r²SCAN run on lithium barium titanium oxide Li2BaTiO4 in I-42m, #121 finished: density = 4.11 g/cm³, energy above competing phases = 25 meV/atom, cohesive energy = 5.52 eV/atom
r²SCAN+rVV10 run on CaB2O4 in Pbcn, #60, spin polarization neglected finished: density = 2.76 g/cm³, cohesive energy = 6.69 eV/atom [lab value: CaB2O4 (orthorhombic, Pbcn): density = 2.7 g/cm³]